Computed values

1. VSnO4 (space group I41md): MACE-MPA-0 (machine-learned potential) (remark: doubtful: the cell and its end members may not have kept one structure) ΔE_mix vs. P42/mnm SnO2 and P42/mnm VO2 23.92 meV atom⁻¹